Calculations on a chlorine-on-selenium substitution (site 2 of 3) in Cd2 S3 Se3 Zn4 (No. 6) (substituted fraction x = 1/6) with HSE06 (remark: doubtful: it includes the strain energy of another functional's geometry) yield a ΔE$_{sub}$ of 1.30 eV.

Calculations on Nb substituting for Hf in Hf2Zr3Sb3 (P63/mcm) (1 in 8) with PBEsol yield a ΔE$_{sub}$ of 0.34 eV.

Calculations on a gallium-on-iron substitution in a sheet of Fe2 Ni1 Te2 (substituted fraction x = 1/8) with HSE06 (remark: doubtful: it includes the strain energy of another functional's geometry) yield a ΔE$_{sub}$ of 0.13 eV.

Calculations on a lutetium-on-hafnium substitution in Hf1 Se2 Ta1 Te2 (No. 10) (substituted fraction x = 1/4) with rVV10 yield a ΔE$_{sub}$ of -0.75 eV.

Calculations on a phosphorus-on-tellurium substitution in Ag2 In2 Se3 Te1 (No. 5) (substituted fraction x = 1/4) with LDA (remark: doubtful: it includes the strain energy of another functional's geometry) yield a ΔE$_{sub}$ of 0.97 eV.

With HSE06, we obtain for Al substituting for In in InGaBAs3 (Imm2) (1 in 5) a ΔE$_{sub}$ of -0.86 eV.

With HSE06, we obtain for a sulfur-on-oxygen substitution (2-fold site) in Ba5 Cr5 O14 (No. 164) (substituted fraction x = 1/14) (remark: not the ground state) a ΔE$_{sub}$ of 2.26 eV.

Calculations on a sulfur-on-oxygen substitution in Ca1 O4 Sc2 (No. 141) (substituted fraction x = 1/16) with HSE06 yield a ΔE$_{sub}$ of 3.24 eV.

Calculations on a thallium-on-tin substitution (site 1 of 5) in Ge2 Si5 Sn5 (No. 1) (substituted fraction x = 1/10) with SevenNet-l3i5 (machine-learned potential) yield a ΔE$_{sub}$ of 0.61 eV.

With r2SCAN, we obtain for an arsenic-on-nitrogen substitution (site 2 of 8) in Ge3 In2 N8 Zn3 (No. 6) (substituted fraction x = 1/16) a ΔE$_{sub}$ of 1.55 eV.

With PET-OMAD-S (machine-learned potential), we obtain for a tantalum-on-scandium substitution in La1 Mg1 Pd4 Sc2 (No. 166) (substituted fraction x = 1/8) a ΔE$_{sub}$ of 1.80 eV.

With r2SCAN, we obtain for a phosphorus-on-nitrogen substitution (next to 3 Sc and 3 Ti) in N3 Sc2 Ti2 (No. 2) (substituted fraction x = 1/15) a ΔE$_{sub}$ of 3.16 eV.